Task: estimate the r2SCAN+rVV10 result for MoOCl4(ads) on clean Mo(110) (coverage 0.89 per nm², reacted: split into MoOCl (on Mo) and 3 × Cl (on Mo), 3 Mo-Cl bonds opened).
Answer: shortest bond from adsorbate Mo to surface Mo 2.37 Å, shortest bond from adsorbate Cl to surface Mo 2.49 Å and shortest bond from adsorbate O to surface Mo 2.11 Å

Q: What does rev-vdW-DF2 give for Mo(NH2)F adsorbed on Mo/N-terminated β-Mo2N(001)?
A: The shortest bond from adsorbate Mo to surface Mo is 2.29 Å, the shortest bond from adsorbate F to surface Mo is 2.15 Å, the shortest bond from adsorbate N to surface Mo is 2.17 Å, the Mo-F bond length within the adsorbate is 2.04 Å, the Mo-N bond length within the adsorbate is 2.08 Å and the N-H bond length within the adsorbate is 1.03 Å.